Calculated properties

EV93 run on Al6Se5S in P3m1, +1.5% biaxial strain in the (0001) plane finished: mean electron mass = 0.55 m_e
LDA run on Y3GaO6 in Cmc21, at 10 GPa finished: mean electron mass = 0.49 m_e
r2SCAN run on GaN4SbSi in R3, #146 finished: mean electron mass = 0.33 m_e
PBEsol run on Mg2PbSeTe2 in P3m1, #156, P = 2 GPa finished: mean electron mass = 0.67 m_e
LDA run on Br2ClCs2Hg2I3 in Pm, #6, uniaxially strained by -0.8% along [001] finished: mean electron mass = 0.37 m_e
PBEsol run on MgLa2O4 in Cmce finished: mean electron mass = 1.26 m_e
r2SCAN run on Hg3I3Sb in Pm, #6 finished: mean electron mass = 0.08 m_e
r²SCAN+D3(BJ) run on C3H5NS2 in P-1, #2, P = 4.5 GPa finished: mean electron mass = 2.02 m_e
r2SCAN run on LiGaC4N4 in P-43m finished: mean electron mass = 2.21 m_e
r²SCAN+rVV10 run on ordered W0.75Mo0.25O3 in Pmmm, #47, -1.6% (010) biaxial strain (remark: doubtful) finished: mean electron mass = 0.24 m_e
GLLB-SC run on NaNbWO6 in P-421m, -1% biaxial strain in the (001) plane (remark: doubtful) finished: mean electron mass = 1.18 m_e
PBEsol run on LiGaSnSe4 in Ama2 (remark: doubtful: the gap is so narrow that the bands may be inverted) finished: mean electron mass = 0.12 m_e
PBEsol+D3 run on CaFSe in C2/m, #12 (remark: doubtful) finished: mean electron mass = 0.69 m_e
vdW-DF run on C2N2Se2Sn in P-1, #2, P = 1 GPa finished: mean electron mass = 1.29 m_e
LDA run on C5H6IN3O2 in P212121, #19 finished: mean electron mass = 5.55 m_e
HSE06 run on CaGeNa2 in Fm-3m, #225 (remark: doubtful: the gap is so narrow that the bands may be inverted) finished: mean electron mass = 0.02 m_e